Calculated properties

Q: What does DFT-r2SCAN give for Y4Al4O11 (P1)?
A: The effective electron mass at 36° to the b* axis is 1.4 m_e, the me* at 29° from the (100) plane normal is 2.5 m_e and the me* at 42° from c is 4.1 m_e.